{"formula": "Ta2N", "sg": "P-3m1", "case": "(10-10) surface, 10.8 Å film", "xc": "PBE", "surface energy per unit area [J/m2]": 3.0}
{"formula": "Na2BiSbO4", "sg": "#5", "case": "(100) surface plane, 8.8 Å thick film", "xc": "MACE-MPA-0 (machine-learned potential)", "surface energy per unit area [J/m2]": 0.5}
{"formula": "Ga3Al2As2Sb3", "sg": "#160", "case": "(11-20) surface plane, 6.4 Å thick film", "xc": "PBE", "surface energy per unit area [J/m2]": 0.5}
{"formula": "M'-yttrium tantalate", "case": "(010) surface plane, 11.1 Å thick film", "xc": "LDA", "remark": "doubtful: it includes the strain energy of another functional's geometry", "surface energy per unit area [J/m2]": 1.0}
{"formula": "In2AlAs2Sb", "sg": "#44", "case": "(010) surface plane, 8.6 Å thick film", "xc": "SevenNet-0 (machine-learned potential)", "surface energy per unit area [J/m2]": 0.4}
{"formula": "fcc cobalt", "case": "(110) surface plane, 7.4 Å thick film", "xc": "LDA", "surface energy per unit area [J/m2]": 3.1, "experiment": "Co (Fm-3m): mean surface energy 1.95 J/m² (solid-vapour, near melting point)"}
{"formula": "TiN (titanium mononitride)", "case": "(001) surface plane, 6.4 Å thick film", "xc": "PW91", "remark": "doubtful: it includes the strain energy of another functional's geometry", "surface energy per unit area [J/m2]": 1.3}
{"formula": "Sn2AsI", "sg": "#166", "case": "(11-20) surface plane, 4.2 Å thick film", "xc": "RPBE", "remark": "doubtful: it includes the strain energy of another functional's geometry", "surface energy per unit area [J/m2]": 0.1}
{"formula": "In2NAs", "sg": "#156", "case": "(11-20) surface plane, 7.7 Å thick film", "xc": "PBEsol", "surface energy per unit area [J/m2]": 0.3}
{"formula": "cubic sodium thioantimonate", "case": "(001) surface plane, 14.2 Å thick film", "xc": "LDA", "remark": "doubtful: it includes the strain energy of another functional's geometry", "surface energy per unit area [J/m2]": 0.4}
{"formula": "L1₁-ordered PtCu", "case": "(11-20) surface plane, 9.5 Å thick film", "xc": "MEAM (force field)", "surface energy per unit area [J/m2]": 2.0}
{"formula": "PtNiGeSi", "sg": "#26", "case": "(010) surface plane, 18.0 Å thick film", "xc": "PBEsol", "remark": "doubtful: it includes the strain energy of another functional's geometry", "surface energy per unit area [J/m2]": 2.1}
{"formula": "Bi3SbSe2Te4", "sg": "Cm", "case": "(010) surface, 8.6 Å film", "xc": "LDA", "remark": "doubtful: it includes the strain energy of another functional's geometry", "surface energy per unit area [J/m2]": 0.6}
{"formula": "Ni3Al4", "sg": "C2/m", "case": "(001) surface, 4.6 Å film", "xc": "EAM (force field)", "surface energy per unit area [J/m2]": 1.4}
{"formula": "TaN (tantalum mononitride)", "sg": "#194", "case": "(10-10) surface plane, 7.6 Å thick film", "xc": "PET-OMAD-S (machine-learned potential)", "surface energy per unit area [J/m2]": 2.1}
{"formula": "SnGe2Se3", "sg": "#156", "case": "(11-20) surface plane, 8.0 Å thick film", "xc": "PBE", "remark": "doubtful: it includes the strain energy of another functional's geometry", "surface energy per unit area [J/m2]": 0.2}
{"formula": "TaNbP2", "sg": "#25", "case": "(010) surface plane, 14.9 Å thick film", "xc": "PBE", "remark": "doubtful: it includes the strain energy of another functional's geometry", "surface energy per unit area [J/m2]": 2.8}
{"formula": "α-cristobalite silicon dioxide", "case": "(001) surface plane, 5.3 Å thick film", "xc": "vdW-DF-cx", "remark": "doubtful: it includes the strain energy of another functional's geometry", "surface energy per unit area [J/m2]": 2.1, "experiment": "SiO2 (amorphous): mean surface energy 0.26 J/m² (siloxane (Si-O-Si) surface)"}
{"formula": "GaAlAs2", "sg": "#160", "case": "(11-20) surface plane, 4.0 Å thick film", "xc": "SevenNet-l3i5 (machine-learned potential)", "surface energy per unit area [J/m2]": 0.5}
{"formula": "Tl2FeGeTe4", "sg": "#121", "case": "(100) surface plane, 12.3 Å thick film", "xc": "PBE", "remark": "doubtful: it includes the strain energy of another functional's geometry", "surface energy per unit area [J/m2]": 0.2}
{"formula": "FeCu", "sg": "#123", "case": "(110) surface plane, 7.0 Å thick film", "xc": "LDA (VWN)", "remark": "doubtful: it includes the strain energy of another functional's geometry", "surface energy per unit area [J/m2]": 2.4}
{"formula": "In3P2As", "sg": "P3m1", "case": "(11-20) surface, 8.4 Å film", "xc": "LDA", "remark": "doubtful: it includes the strain energy of another functional's geometry", "surface energy per unit area [J/m2]": 0.7}
{"formula": "TiS (titanium(II) sulfide)", "sg": "#187", "case": "(11-20) surface plane, 9.8 Å thick film", "xc": "PBE", "surface energy per unit area [J/m2]": 1.7}
{"formula": "Sr2TiSnO6", "sg": "I4/m", "case": "(100) surface, 11.3 Å film", "xc": "SevenNet-l3i5 (machine-learned potential)", "surface energy per unit area [J/m2]": 1.0}